| Formula | Symmetry | Case | Method | Remark | Result | experimental value |
|---|---|---|---|---|---|---|
| ε-indium(II) selenide | No. 187 | As dopant on a Se site (site 1 of 2), 25% As | PBE+D3(BJ) | - | lattice constant a 4.056 Å; lattice constant c 16.21 Å; mean distance from the doped site to its 3 nearest neighbours 2.630 Å; change in volume per atom -1.576 % | - |
| SnGeSi4 | No. 44 | (010) surface plane, 6.0 Å film, hydrogen-capped | PBEsol | - | electron affinity 3.55 eV | - |
| delta-molybdenum mononitride | No. 186 | vanadium dopant on a Mo site (site 2 of 2), 1 in 16 | LDA | doubtful: it includes the strain energy of another functional's geometry | substitution energy -1.38 eV | - |
| Li2GaAlO4 | No. 12 | (010) surface plane, 4.3 Å film | HSE06@PBE | - | ionization potential 6.67 eV | - |
| CsPbBr3 | I4/mcm | (100) surface, 4.2 Å film | PBE | - | surface energy 0.17 J/m² | - |
| InGaTe2 | No. 166 | neutral Ga antisite on the Te site, 28-atom cell | PBEsol | - | density of states within about 0.4 eV of the Fermi level 0.354 states/eV per atom | - |
| WMoS4 | Pmmn | - | PBE | doubtful: it includes the strain energy of another functional's geometry | energy of formation -0.83 eV per atom | - |
| Lu3InN4 | C2/m | neutral In vacancy, 32-atom cell | PBEsol | doubtful | net spin moment of the cell 0.337 μB; largest spin moment on one atom 0.065 μB | - |
| PtIr | No. 166 | (11-20) surface plane, 5.5 Å film | PBEsol | - | surface energy 2.73 J/m² | - |
| Hf2CN | No. 164 | (10-10) surface plane, 11.0 Å film | r²SCAN | - | work function 3.44 eV | - |
| Y3InN4 | No. 47 | - | PBEsol | - | lattice constant a 3.414 Å; lattice constant b 4.831 Å; lattice constant c 6.746 Å | - |
| Ti2SeS | No. 44 | - | r²SCAN | doubtful: it includes the strain energy of another functional's geometry | energy of formation -1.43 eV per atom | - |
| AgGaSbCl | No. 160 | - | SevenNet-0 (machine-learned potential) | - | volume 29.0 Å³ per atom | - |
| Cu5Al | No. 12 | (100) surface plane, 6.3 Å film | EAM (force field) | - | surface energy 1.30 J/m² | - |
| full-Heusler MnCo2Si | - | (110) surface plane, 7.9 Å film | PBEsol | - | mean distance to the nearest neighbour 2.357 Å; distance between the film's outermost nuclei 6.127 Å; shortest distance between two atoms 2.296 Å | - |
| SrH4O3 | No. 26 | free-standing 2D crystal, 2 layers | PBE+D3(BJ) | - | height between the outermost atoms 12.25 Å; mean spacing of the layers 5.875 Å | - |
| Zn5SeTe4 | No. 44 | (100) surface plane, 8.5 Å film | PBEsol | - | ionization potential 5.28 eV | - |
| Sr2PbO4-type dicadmium stannate | - | (010) surface plane, 10.0 Å film | LDA | - | electron affinity 5.58 eV | - |
| KLiNb2Se4 | P-3m1 | (11-20) surface, 7.0 Å film | PBEsol | - | surface energy 1.11 J/m² | - |
| europium hexaboride (EuB6) | No. 221 | (110) surface plane, 8.8 Å film | PBEsol | - | net moment 0.96 μB per atom | - |
| MgSn2O3 | P21/m | (010) surface, 6.0 Å film | PBE | - | surface energy 0.48 J/m² | - |
| TiTa2Co9 | No. 156 | - | r²SCAN+rVV10 | doubtful | density of states within about 0.4 eV of the Fermi level 1.112 states/eV per atom; spin polarisation near the Fermi level -37.73 %; largest spin moment on one atom 1.839 μB | - |
| hexagonal FeGe | P6/mmm | - | PBE | - | density of states within about 0.2 eV of the Fermi level 0.767 states/eV per atom; spin polarisation near the Fermi level -47.31 %; largest spin moment on one atom 1.431 μB | ordered moment 1.7 μB (hexagonal, for Fe, neutron diffraction) |
| TiMoP2 | Imm2 | - | r²SCAN | - | lattice constant a 3.200 Å; lattice constant b 3.303 Å; lattice constant c 11.16 Å; density 5.792 g/cm³; mean distance to the nearest neighbour 2.461 Å; shortest distance between two atoms 2.440 Å | - |